Computed values

Calculations on an O vacancy with added S near the interface of orthorhombic Hf0.5Zr0.5O2(100) on amorphous SiO2 (0.7 Å into the orthorhombic Hf0.5Zr0.5O2 from interface 1) with hybrid DFT (HSE06) (remark: one site in one model; shallow levels aren't counted; the defect moves or rebonds away from this site; includes a wider rearrangement of the stack; a more oxidized form may be more stable) yield a stable charge state with the Fermi level at the VBM of orthorhombic Hf0.5Zr0.5O2 of 6 e and an equilibrium defect charge state for E_F at the orthorhombic Hf0.5Zr0.5O2 CBM of 0.00 e.